Simulation summary

Crystal & Symmetry & Case & Functional & Result \\
\hline
Hg3S2Se & P3m1 & - & r²SCAN & lowest q = 0 optical phonon frequency ν_opt (minus sign if imaginary) 15.64 cm^-1 \\
orthorhombic InS & Pnnm & at 3 GPa & GGA-PBEsol & lowest q = 0 optical phonon frequency ν_opt (minus sign if imaginary) 37.92 cm^-1 \\
strontium nitride fluoride (Sr2NF) & R-3m & - & SevenNet-0 (machine-learned potential) & lowest q = 0 optical phonon frequency ν_opt (minus sign if imaginary) 93.46 cm^-1 \\
VTiSi2 & Pmmm & - & GGA-PBE & lowest q = 0 optical phonon frequency ν_opt (minus sign if imaginary) 59.69 cm^-1 \\
LaAu2Si2 & I4/mmm & - & GGA-PBE & lowest q = 0 optical phonon frequency ν_opt (minus sign if imaginary) 57.15 cm^-1 \\
ordered Ga0.5Al0.5P & P-4m2 & +2.4% biaxial strain parallel to (110), zero out-of-plane strain & GGA-PBEsol & lowest q = 0 optical phonon frequency ν_opt (minus sign if imaginary) 124.1 cm^-1; average high-frequency dielectric constant 9.717 \\
Sc2MgO4 & R3m & 2.5 GPa & GGA-PBEsol & lowest q = 0 optical phonon frequency ν_opt (minus sign if imaginary) 110.0 cm^-1; average high-frequency dielectric constant 4.144; long-wavelength refractive index n_∞ averaged over polarisation directions 2.036; signed birefringence (n_ε − n_ω) -0.062 \\
ScAgHf2O6 & I-42m & - & PET-OMat-S (machine-learned potential) & lowest q = 0 optical phonon frequency ν_opt (minus sign if imaginary) -231.1 cm^-1 \\
boron nitride (BN) & Fmm2 & +2% strain applied along the [010] axis & vdW-DF-cx & lowest q = 0 optical phonon frequency ν_opt (minus sign if imaginary) 703.4 cm^-1 \\
ordered Hg0.25Zn0.75S0.75Se0.25 & P3m1 & - & r²SCAN & lowest q = 0 optical phonon frequency ν_opt (minus sign if imaginary) 23.68 cm^-1 \\
ordered Na0.5Li0.5Se & P6_3/mmc & - & SevenNet-l3i5 (machine-learned potential) & lowest q = 0 optical phonon frequency ν_opt (minus sign if imaginary) 23.40 cm^-1 \\
TiVCN & P4/mmm & in the TiNbCN lattice & WC & lowest q = 0 optical phonon frequency ν_opt (minus sign if imaginary) 209.1 cm^-1 \\